First-principles data

According to DD-RSH-CAM, Zn incorporated on the Mo sublattice (Zn_{Mo}) in molybdenite (molybdenum(IV) sulfide) [P63/mmc] has a shortest Zn–S bond length, q = 0 of 2.46 angstrom, an off-center displacement of Zn (charge state 0) of 0.06 angstrom, a shortest Zn–S bond length, q = -1 of 2.47 angstrom, an off-center displacement of Zn (charge state -1) of 0.07 angstrom, a shortest Zn–S bond length, q = -2 of 2.46 angstrom and an off-center displacement of Zn (charge state -2) of 0.06 angstrom.